DFT results

| Compound | Symmetry | Case | Method | Remark | Result | measured |
|---|---|---|---|---|---|---|
| SnGeSi$_4$N$_8$ | I-4 | - | rSCAN | - | calculated direct band gap 3.344 eV | - |
| ScAgSe$_2$ | P-3m1 | - | HSE | - | calculated direct band gap 2.275 eV; m$_h$* (harmonic average over directions) 0.292 m0 | - |
| Cu$_4$Hg$_2$SnGeTe$_8$ | Amm2 | - | HSE | - | calculated direct band gap 0.229 eV | - |
| CSe | Pnma | - | HSE06+D3 | - | calculated direct band gap 4.220 eV | - |
| C16H4F10N4 | P-1 | at 4 GPa | HSE06+D3(BJ) | - | calculated direct band gap 3.230 eV | - |
| TiZnNa$_2$Te$_4$ | I$\bar{4}$ | - | B3LYP | - | calculated direct band gap 2.388 eV | - |
| CaAl$_2$Te$_4$ | I422 | - | HSE | - | calculated direct band gap 2.180 eV | - |
| Tl$_2$Ni$_3$Se$_4$ | Fmmm | [010]–[100] shear strain: +2.4% | LDA | doubtful: the gap is so narrow that the bands may be crossed or inverted | calculated direct band gap 0.054 eV | - |
| Y$_6$WO$_{12}$ | R-3 | - | HSE | - | calculated direct band gap 4.558 eV | - |
| InAlSb$_2$ | P3m1 | - | GW (G₀W₀@PBE) | - | calculated direct band gap 0.862 eV | - |
| CdPb$_2$ZnO$_4$ | Imm2 | at 7.5 GPa | HSEsol | - | calculated direct band gap 2.111 eV | - |
| MgHgTe$_2$ | Pmn2$_1$ | +0.75% [010] uniaxial strain | TPSSh | - | calculated direct band gap 1.278 eV | - |
| Be2Si2BiAs3 | C2 | - | HSE | - | calculated direct band gap 1.263 eV; median optical excitation energy 4.840 eV | - |
| Mg3CdBeSeTe4 | Cm | - | DD-RSH-CAM | - | calculated direct band gap 2.776 eV | - |
| Sr2Bi2O7 | C2/m | - | r²SCAN | - | calculated direct band gap 1.621 eV | - |
| BaBi2Ga2O7 | R32 | on the lattice of BaBi2Al2O7 | HSE | - | calculated direct band gap 4.625 eV | - |
| S | C2221 | - | rVV10 | - | calculated direct band gap 1.839 eV | - |
| gold trichloride | P2$_1$/c | - | LDA | - | calculated direct band gap 0.943 eV | - |
| BaSrTi2Sn4O12 | I4mm | +2% biaxial strain in the (001) plane | M06-2X | - | calculated direct band gap 6.233 eV | - |
| Cd$_4$ZnS$_5$ | R3m | biaxially strained by +0.8% in the (0001) plane | GGA-PBEsol | - | calculated direct band gap 1.079 eV | - |
| zinc(II) sulfide | P6$_3$mc | +1.5% [1-100] uniaxial strain | HSE | - | calculated direct band gap 3.339 eV | unstrained ZnS (β, F-43m): band gap 3.6 eV (0 K) |
| Os2As2TeSe | P-1 | - | GGA-PBEsol | - | calculated direct band gap 1.062 eV | - |
| 2H-BaNiO3 | P63/mmc | +1% biaxial strain in the (0001) plane | HSE | - | calculated direct band gap 3.237 eV; strain energy per atom 1.532 meV per atom; direction-averaged in-plane stress σ$_{ip}$ (positive for tension) 2.116 GPa | - |
| Au2CdSiS3Te | Cm | - | GLLB-SC | - | calculated direct band gap 1.237 eV | - |